According to HSE06 at r²SCAN's lattice, interstitial C next to interstitial H in 4H-SiC (P63mc) (4H polytype, charge +1, Cs symmetry) has a bond length C-H (at the defect) of 1.093 Å. At the r²SCAN+rVV10 level, a C atom (bonded to 2 H and 2 C) of intact adsorbed EtCOOH on dehydrated amorphous SiO2 with strained, exposed Si sites and 1.4 free OH/nm² (surface concentration Γ = 0.69 nm⁻²) (remark: one small patch, and a learned potential made the glass; the surface is metastable, as it has a lower form; at best metastable, as a reacted form is lower) shows a bond length C-H of 1.09 Å, a shortest bond length C-C of 1.48 Å, a longest bond length C-C of 1.54 Å and a height above the adsorbate-free surface's top heavy atom of 1.5 Å. According to r²SCAN+rVV10, a C atom (in CH3Al; bonded to 3 H and Al) of reacted AlHMe2 (split into CH3Al (on O), H (on Al) and CH3 (on Al)) on bare (0001) surface of α-Al2O3 (surface concentration Γ = 0.73 nm⁻²) (remark: other products may be lower) has a bond length C-H of 1.09 Å, a bond length C-Al of 1.92 Å and a height above the adsorbate-free surface's top heavy atom of 2.9 Å. According to r²SCAN+rVV10, a C atom (in C6H19N2Si, which has no bond to the surface; bonded to 3 H and Si; C-Si 1.85 Å) of reacted SiMe2(NMe2)2 (turned into C6H19N2Si (with H from the slab, with no bond to the surface)) on surface-hydroxylated anatase TiO2(001) (4.7 OH_t/nm²) (surface concentration Γ = 0.78 nm⁻²) (remark: the real surface's full reconstruction is left out; other products may be lower) has a bond length C-H of 1.09 Å and a height above the adsorbate-free surface's top heavy atom of 2.8 Å.